First-principles data

DD-r2SCAN predicts that C on O's site in HfO2 in Pca21 (on the O site with 4 Hf neighbours at a mean 2.18 Å, net spin 0 μB at charge +2 and 1 μB at charge +1, in a metastable form at charge +1) (remark: it has rearranged away from the named sites; such values missed their lab check) has a 0 K emission peak width (FWHM) for capture of a CBM electron by the +2 charge state of 0.48 eV and a FWHM at 0 K of the luminescence from hole capture by a centre of charge +1 of 0.51 eV.

HSE06 ΔSCF gives an O atom (bonded to 3 Hf at 2.10 to 2.19 Å; 2.4 Å from the defect's centre; 2.0 Å into the amorphous HfO2 from the interface) at an O vacancy (charge +2; 3.3 Å into the amorphous HfO2 from the interface) in a stack of amorphous HfO2 on amorphous InGaZnO4 (remark: atoms' shifts narrowly missed their lab check; one small model of the interface) an O 1s BE shift vs. the same atom without the defect of 0.62 eV.

GGA-PBEsol gives the band of the Si-O stretch of O bonded to Hf and Si (mixed with the Hf-O stretch of O bonded to Hf and Si; one mode per cell) at the reacting site after the step Hf-O-H* + AlMe3 → Hf-O-AlMe2* + CH4 (earlier: HfCl4 binds at O-H and loses Cl as HCl, then H2O replaces the grafted group's Cl with OH, releasing HCl (three times)) on α-cristobalite SiO2(101) with a single-silanol density of 4.9 nm⁻² (A_cell = 1.6 nm²) (remark: not checked against measurements; the product may have lower forms) an IR band intensity per simulation cell (electric field along the surface normal) of 220 km/mol.

optB88-vdW//rev-vdW-DF2 gives SiH3SiH2 adsorbed on an IrSi(011) slab (axes b < a < c), Si-terminated and precovered with 7.6 Si per nm² (lateral cell area: 1.57 nm²) (remark: the same calculation in rev-vdW-DF2 missed its lab check on clean surfaces) an energy of formation from SiH4(g) and H2(g) of -0.88 eV.

ωB97M-V/C-PCM//B3LYP-D4 gives the cleavage of the Ge–Si bond by aqueous OH⁻ in the Ge(SiH3)(OH)2-SiH3 cluster model of SiGe (6 extra explicit H2O, [etchant] = 1 M, associative pathway) (remark: this method missed its lab check; ωB97M-V's barriers for Ge and SiGe are far above those from measured etch rates) a ΔG‡(25 °C, largest rise from reactants or any earlier minimum) of 64.6 kJ mol⁻¹ and a log10 of the reaction rate per bond in 1/s from the Eyring equation at 25 °C with 1 M etchant of 1.5.

HSE06 hybrid DFT predicts that a complex of O-site C and Al-site La in alpha-Al2O3 in No. 167 (charge -1, spin 1/2, about C1 symmetry, nucleus: Al with 5 O at 1.84 to 2.07 Å and 1 C at 1.91 Å, 1.91 Å from the atom with the most spin) (remark: the isotropic part lacks core polarization) has an isotropic hyperfine parameter a for ²⁷Al of -39.8 MHz and a ²⁷Al anisotropic hyperfine constant b (A∥ = a + 2b) of 2.44 MHz.

harmonic transition-state theory on rev-vdW-DF2 gives HCOOH* → CHOH* + O* on Ir(100) (remark: this method missed its lab check on barriers) a log10 of the forward rate coefficient in s⁻¹ at 200 °C of 5.9, a log10 of the forward rate coefficient in s⁻¹ at 300 °C of 6.9, a log10 of the forward rate coefficient in s⁻¹ at 400 °C of 7.6, a log10 of the backward rate constant in site⁻¹ s⁻¹ at 300 °C and unit coverages of 6.0 and a base-10 logarithm of the reactive sticking coefficient at 300 °C of -2.4.

r2SCAN ΔSCF predicts that an O atom (of a hydroxyl; neighbours In at 2.20 Å (which has 6 O), In at 2.21 Å (6 O), In at 2.38 Å (5 O); H at 0.967 Å; 0.97 Å from the defect) at interstitial H (charge +1; as a hydroxyl; nearest metals In at 2.6 Å, In at 2.7 Å, In at 2.7 Å, In at 3.0 Å and In at 3.1 Å) in a-In–Ga–Zn–O with cation ratio In:Ga:Zn = 4:1:1 (remark: a learned potential made the glass; without the cell's charged background, about 0.2 eV higher per unit of positive charge) has a ΔEB(O 1s) with respect to the pristine-film O average of 2.33 eV.

r2SCAN+rVV10 predicts that the reaction S-S + NH3 → S-NH2 + H-S of one molecule with one S-S bond in GeS2 with an amorphous structure (at one 2.06 Å bond picked as typical, with the attacked S bonded to 2 S, and the leaving S to 1 S and 1 Ge at an angle of 96° to the bond, in the product) (remark: a learned potential made the glass) has a net Bader charge of the sulfur atom under attack of 0.42 e, an AIM charge on the departing sulfur atom of -0.30 e, a net Bader charge on the reacting molecule's N of -1.23 e and a net atomic charge of the transferred H from Bader analysis of 0.02 e.

harmonic transition-state theory on RPBE//rev-vdW-DF2 predicts that Si3H8* → SiH3SiH2* + SiH3* on O-precovered, Si-terminated Mo3Si(110) (17.0 O/nm²) (lateral cell area: 1.35 nm²) (remark: the surface itself rearranges; the layer rearranges into a lower form than its reference; an adsorbed state may be short-lived; it may split as it lands; the layer has a lower arrangement that the search missed; the program warned about an electronic state; counts from the reactant's rearranged layer; the top may be too high, as its layer is in a higher form than the reactant's; the search may have missed a lower arrangement of the layer; may include a further rebuilding of the surface; no saddle, and the path may rise further; the reactant is unbound in this method, so this means little) has a log10 of the forward rate coefficient in s⁻¹ at 200 °C of -20.6, a log10 of the forward rate coefficient in s⁻¹ at 300 °C of -14.5 and a log10 of the forward rate coefficient in s⁻¹ at 400 °C of -10.2.

r2SCAN on HSE06 geometries gives a complex of Ga-site Zn and an As vacancy in ZB GaAs (charge +1, spin 1/2, about Cs symmetry, nucleus: As with 4 Ga at 2.45 to 2.46 Å, 6.19 Å from the atom with the most spin) (remark: this charge is never the stable one; the isotropic part lacks core polarization; in a test radical the isotropic part was over 25% off the all-electron value) a ⁷⁵As isotropic hyperfine coupling constant a_iso of 28.7 MHz and a ⁷⁵As dipolar hyperfine coupling A_dip (A∥ = A_iso + 2A_dip) of 4.69 MHz.

HSE06 on r2SCAN geometries predicts that an extra Ga atom in amorphous SiO2 with one OH group to six Si (charge +3, Fermi level at mid-gap, mean over cells' lowest sites) (remark: not checked against measurements; the glass is a bond-switching model) has a solution energy referenced to the isolated Ga atom of 2.26 eV.

optB88-vdW//rev-vdW-DF2 gives Al(Me-amd)I2* on mixed Al/Ni-terminated NiAl(110) (Me-amd: N,N'-dimethylacetamidinate) (remark: the same calculation in rev-vdW-DF2 missed its lab check on binding energies; some starts fell apart, so it may be short-lived) a Gibbs free energy change on adsorption (harmonic) at 200 °C and 10 Pa of -0.18 eV and a Gibbs free energy change on adsorption (harmonic) at 300 °C and 10 Pa of 0.16 eV.

DFT-LDA predicts that AlN, layered hexagonal, buckling suppressed by constraint, cation-site dopants Sr (12.5%) and Sn (12.5%) (σ = 0, single SQS configuration, Al36Sr6Sn6N48) (remark: not checked against measurements) has an a lattice parameter of 3.484 Å and a c-axis lattice constant of 4.272 Å.

LC-ωPBE-D3(BJ)/SMD//B3LYP-D4 with no outer waters gives CuBr(H2O)3(aq) + Br⁻ = CuBr2⁻ + 3 H2O (remark: the same calculation in ωB97M-V/SMD missed its lab check; the method's mean absolute error on like measurements is 10.4 log units) a common logarithm of the equilibrium binding constant at 25 °C of 14.1.

HSE06 ΔSCF on r2SCAN+rVV10 geometries gives a C atom (bonded to 3 H and N; one of 4 alike) of intact adsorbed SiMe2(NMe2)2 on bare (111) surface of cubic bixbyite In2O3 (adsorbate coverage of 0.56 per nm²) (remark: its lab check passed, but had no case like this) an EB(C 1s) (adsorbate-free surface E_vac = 0, calibrated to one experimental line) of 291.58 eV.

G0W0@ωB97X-D3(BJ)//ωB97X-D3(BJ) predicts that gaseous W(CO)4(SMe2) (name: tetracarbonyl(dimethyl sulfide)tungsten) (remark: not checked against measurements) has a binding energy of occupied level 25, counted from the highest, with levels of like energy grouped of 34.0 eV.

RPBE on rescaled r2SCAN geometries gives boron trapped by the nitrogen vacancy in MoN in No. 62 (B–Mo coordination number 6, E_f(V_N) included, reference states: rhombohedral α-B and elemental N) (remark: not checked against measurements; the defect's cell may have distorted, which slightly raises its energy) a solution energy E_sol excluding zero-point energy of 0.57 eV.

r2SCAN ΔSCF on HSE06 geometries gives a Ge atom (bonded to 3 Si at 2.41 to 2.56 Å; 2.1 Å from the defect's centre; 0.7 Å into the Si0.5Ge0.5 from the interface) at a Si vacancy (charge 0; 2.1 Å into the Si0.5Ge0.5 from the interface) in a stack of coherent epitaxial Si0.5Ge0.5 film on Si(001) (remark: atoms' shifts narrowly missed their lab check; one small model of the interface) a Ge 2p XPS chemical shift relative to the average binding energy inside defect-free Si0.5Ge0.5 of -0.23 eV.

r2SCAN+rVV10 gives the reaction Si-O + HBr → Si-Br + H-O of one molecule with one Si-O bond in HfSiO4 with an amorphous structure (single reaction site chosen for low ETS and low E_product, 1.6 Å bond, first shell of attacked Si: 4 O, of leaving O: 2 Si, θ(Si–O–Si) = 130°) (remark: barely checked against measurements; a learned potential made the glass; other bonds change too; probably about 0.2 eV too low, to judge by coupled cluster on molecules; the search is unsure in glasses with a metal; the highest of 2 saddles; includes the molecule's move from another atom, where it may react more easily; the attacked bond doesn't fully break; a higher saddle may lie on the way) a ΔE‡ relative to the molecule's lowest minimum beside the bond of 0.20 eV.

LAK on r2SCAN geometries predicts that a Ga atom (neighbours O at 1.79, 1.82, 1.89 and 1.90 Å; nearest metal Ga at 2.89 Å; 4.61 Å from the defect) at an O vacancy with two H 2.3 and 2.4 Å away (charge +1; as H2; the missing O was bonded to 3 Ga; the metals nearest to the vacant site are Ga at 1.7 Å, Ga at 2.6 Å, Ga at 2.8 Å, Ga at 2.9 Å and Ga at 3.4 Å) in amorphous ternary oxide containing gallium and zinc in a mole ratio of 5 to 1 (remark: a learned potential made the glass; this form is never the stable one in HSE06) has an integrated s spin density within the atom's PAW sphere of 0.001 electrons, an atomic p spin population (PAW sphere) of 0.001 electrons and a net spin of d character in the atom's projector augmented-wave sphere of 0.000 electrons.

rev-vdW-DF2//r2SCAN+rVV10 predicts that the reaction B(C2H5)3(g) → B(C2H5)2* + C2H5* (dissociative adsorption; B(C2H5)2 goes to the N atom and C2H5 to the Ga atom) at two bonded surface atoms (bare Ga and bare N) on clean GaN(11-20) surface (lateral cell size 1.14 nm²) (remark: r2SCAN+rVV10 missed its lab check on barriers) has a forward barrier from the adsorbed state of 0.49 eV, a saddle-point energy relative to the reactant asymptote of -1.08 eV, an Ea,rev of 1.08 eV and an overall reaction barrier, taken as the largest uphill energy difference from any earlier to any later state of 0.49 eV.

PBEsol on r2SCAN+rVV10 geometries gives a Pca2_1 Hf0.5Zr0.5O2 (100) slab in vacuum (6 cation layers) (polarization along c, layer-ordered Hf/Zr, 1×2 surface cell, clean faces, 2 Sc on Hf sites and 1 O vacancy per 51 Å², dopants in the second cation layer on the side whose vacuum level was lower in the undoped film) (remark: not checked against measurements; the doped film is only metastable) a Sc incorporation energy from bixbyite Sc2O3 with monoclinic HfO2 formed of 0.420 eV per Sc and a doping-induced change in the vacuum-level step (face with the higher undoped vacuum level minus face with the lower) of 0.19 eV.

harmonic transition-state theory on r2SCAN+rVV10//rev-vdW-DF2 gives the reaction TaCp(CO)2* → TaCp(CO)* + CO* on N-terminated ε-TaN(10-11) (remark: the same calculation in rev-vdW-DF2 missed its lab check on barriers) a log10 of the backward rate constant in site⁻¹ s⁻¹ at 300 °C and unit coverages of 7.7.